DFT results

Within LC-ωPBE, ScTl2InCl6 [R3] (uniaxially strained by +3% along [1-100]) is found to have a calculated VBM–CBM gap of 8.48 eV.
Sr5CaAg4Zn2 [C2/m] was studied in DFT-HSE06, where its calculated VBM–CBM gap equals 0.00 eV.
Within N12, ZrAu [P4/nmm] is found to have a calculated VBM–CBM gap of 0.00 eV.